First-principles data

Compound, Symmetry, Method, Remark, Energy of mixing from TiSe and CrSe in the P63/mmc structure [meV/atom]
TiCr5Se6, P-31m, PBEsol+SOC, doubtful: the cell and its end members may not have kept one structure, 12.22